Calculated properties

r2SCAN run on HfVH4 in P4/mmm, no. 123 finished: average volume per atom = 8 Å^3/atom
HSE06 run on trirutile Cr2WO6 finished: magnetization M = 0.0 μB/atom
r2SCAN run on half-Heusler lithium zinc arsenide in F-43m, no. 216 finished: shear elastic modulus = 47 GPa, Young modulus = 112 GPa
HSE06 run on spiroffite-type Co2Te3O8 finished: magnetization M = 0.0 μB/atom
r2SCAN run on Ag6ZnAl in P-6m2 finished: mass density = 9.29 g/cc, energy relative to the most stable decomposition products = 31 meV atom⁻¹, atomization energy per atom = 2.81 eV atom⁻¹, N(EF) = 0.29 per eV per atom
r2SCAN run on BaCa2O3 in P-3m1, (10-11) surface finished: surface energy = 0.6 J m-2
r2SCAN run on AlGeTe in R-3m, no. 166 finished: mass density = 4.33 g/cc, energy relative to the most stable decomposition products = -39 meV atom⁻¹, atomization energy per atom = 3.60 eV atom⁻¹
HSE06 run on NaSnSbTe3 in P3m1, no. 156 finished: computed bandgap energy = 0.8 eV
AMSET (on r2SCAN's bands) run on Sr5Bi2Se2S6 in P-3m1, no. 164 finished: electron mobility in the cell = 28.8 cm² V⁻¹ s⁻¹, hole mobility μp in the solar cell = 14.1 cm² V⁻¹ s⁻¹
r2SCAN run on barium lithium fluoride in Pm-3m, no. 221 finished: shear elastic modulus = 49 GPa, Young modulus = 123 GPa; vs lab value: shear modulus 45.78 GPa (cubic, 293 K, Hill average of single-crystal elastic constants, ultrasonic pulse)
r2SCAN run on Tl-1212 TlSr2CaCu2O7 finished: shear elastic modulus = 66 GPa, Young modulus = 169 GPa
r2SCAN+rVV10 run on ZnInSbSe (01-18) in R3m, no. 160 finished: surface energy = 0.4 J m-2
r2SCAN run on Th3Pd2Si4 in C2/m, no. 12 finished: bulk elastic modulus = 128 GPa
r2SCAN run on Heusler Fe2MnAl (110) in Fm-3m, no. 225 finished: surface energy = 2.0 J m-2
r2SCAN run on BiAl(BO3)2 in R-3 finished: formation energy per atom = -2.5 eV atom⁻¹
r2SCAN+rVV10 run on Ag2ZnSnSe2S2 (011) in C2, no. 5 (remark: perhaps lowered by a distortion) finished: surface energy = 0.5 J m-2
r2SCAN run on ZrNb3C4 in R-3m, no. 166 finished: mass density = 7.44 g/cc, energy relative to the most stable decomposition products = 9 meV atom⁻¹, atomization energy per atom = 7.66 eV atom⁻¹, N(EF) = 0.34 per eV per atom
r2SCAN run on CuNi2Te4 in Fd-3m, no. 227 finished: magnetization M = 0.0 μB/atom
r2SCAN+rVV10 run on TlBi2F7 in P2_1/c, no. 14 finished: bulk elastic modulus = 30 GPa
r2SCAN run on CuVO3 in Im-3, no. 204 finished: formation energy per atom = -1.8 eV atom⁻¹
r2SCAN+U run on Bi2VO5 in C2/c, no. 15 finished: energy by which the lowest altermagnetic ordering is favored over its best non-AM competitor = -6.2 meV per magnetic atom
r2SCAN run on Ti2Pd2Cu in Cmcm, no. 63 finished: formation energy per atom = -0.4 eV atom⁻¹
r2SCAN run on Fe4AlSn in F-43m finished: magnetization M = 1.8 μB/atom
the RPA on the spins' coupling (on r2SCAN+U's orbitals) run on VB2O4 in C2/c, no. 15 finished: FM stabilisation energy in the random-phase approximation (RPA) = -270 meV per magnetic atom